Formula  Symmetry  Case  experiment  Method  Remark  Result
tetragonal La1 P1 Ru2 Si1  I4mm  -  -  PBEsol  -  phonon-limited in-plane resistivity ρ_ab at 300 K 36.17 μΩ·cm; phonon-limited resistivity along the c axis at 300 K 12.27 μΩ·cm; e-ph coupling constant 0.336; electron MFP at 300 K 7.520 nm
HfMgAl2  P4/mmm  -  -  r2SCAN  -  phonon-limited in-plane resistivity ρ_ab at 300 K 7.691 μΩ·cm; phonon-limited resistivity along the c axis at 300 K 6.833 μΩ·cm; e-ph coupling constant 0.175; electron MFP at 300 K 22.16 nm
hexagonal Cu1 Ge1 Sr1  P-6m2  -  -  r2SCAN  -  phonon-limited in-plane resistivity ρ_ab at 300 K 15.33 μΩ·cm; phonon-limited resistivity along the c axis at 300 K 115.8 μΩ·cm; e-ph coupling constant 0.406; electron MFP at 300 K 6.943 nm
tetragonal Ga1 Hf4 Si1  I422  -  -  r2SCAN  -  phonon-limited in-plane resistivity ρ_ab at 300 K 42.05 μΩ·cm; phonon-limited resistivity along the c axis at 300 K 16.06 μΩ·cm; e-ph coupling constant 0.335; electron MFP at 300 K 5.828 nm
hexagonal Al3 Hf4  P6/mmm  -  -  PBEsol  -  phonon-limited in-plane resistivity ρ_ab at 300 K 31.73 μΩ·cm; electron MFP at 300 K 9.399 nm
W2TaMo3  P4mm  on the lattice of Ti2TaMo3  -  PBEsol  -  phonon-limited in-plane resistivity ρ_ab at 300 K 4.808 μΩ·cm; phonon-limited resistivity along the c axis at 300 K 5.426 μΩ·cm; e-ph coupling constant 0.259; electron MFP at 300 K 18.19 nm
BaPtSi3  I4mm  -  electron–phonon coupling constant = 0.5 (BaNiSn3 type)  PBEsol  -  phonon-limited in-plane resistivity ρ_ab at 300 K 20.44 μΩ·cm; phonon-limited resistivity along the c axis at 300 K 34.21 μΩ·cm; e-ph coupling constant 0.459; electron MFP at 300 K 7.559 nm
tetragonal Cu2 Ti3  I4/mmm  -  -  r2SCAN  doubtful  phonon-limited in-plane resistivity ρ_ab at 300 K 123.2 μΩ·cm; phonon-limited resistivity along the c axis at 300 K 243.7 μΩ·cm; e-ph coupling constant 3.551; electron MFP at 300 K 0.969 nm
RuPt  P-3m1  -  -  PBEsol  -  phonon-limited in-plane resistivity ρ_ab at 300 K 12.27 μΩ·cm; phonon-limited resistivity along the c axis at 300 K 23.40 μΩ·cm; e-ph coupling constant 0.716; electron MFP at 300 K 4.236 nm
tetragonal In1 Sr4 Zn1  P4/mmm  -  -  r2SCAN  -  phonon-limited in-plane resistivity ρ_ab at 300 K 45.84 μΩ·cm; phonon-limited resistivity along the c axis at 300 K 40.70 μΩ·cm; e-ph coupling constant 0.358; electron MFP at 300 K 5.889 nm
tetragonal Ta1 Ti1 Zn1  P4/nmm  -  -  r2SCAN  -  phonon-limited in-plane resistivity ρ_ab at 300 K 23.60 μΩ·cm; phonon-limited resistivity along the c axis at 300 K 80.62 μΩ·cm; e-ph coupling constant 0.481; electron MFP at 300 K 4.251 nm
trigonal C3 Ta1 Ti2 W3  P3m1  -  -  r2SCAN  -  phonon-limited in-plane resistivity ρ_ab at 300 K 29.87 μΩ·cm; phonon-limited resistivity along the c axis at 300 K 28.85 μΩ·cm; e-ph coupling constant 0.341; electron MFP at 300 K 7.162 nm